Calculated properties

harmonic transition-state theory on RPBE//rev-vdW-DF2 run on dissociation of adsorbed OBO into adsorbed BO and O on Ru(0001) finished: lg(k_fwd/s⁻¹) at 200 °C = 0.2, lg(k_fwd/s⁻¹) at 300 °C = 2.3, lg(k_fwd/s⁻¹) at 400 °C = 3.8, log10 of the backward rate constant in site⁻¹ s⁻¹ at 300 °C and unit coverages = 4.1
harmonic transition-state theory on r2SCAN+rVV10//rev-vdW-DF2 run on dissociation of adsorbed AlH into adsorbed Al and H on Mo(110) (remark: the same calculation in rev-vdW-DF2 missed its lab check on barriers) finished: lg(k_fwd/s⁻¹) at 200 °C = 11.2, lg(k_fwd/s⁻¹) at 300 °C = 11.5, lg(k_fwd/s⁻¹) at 400 °C = 11.7, log10 of the backward rate constant in site⁻¹ s⁻¹ at 300 °C and unit coverages = 8.4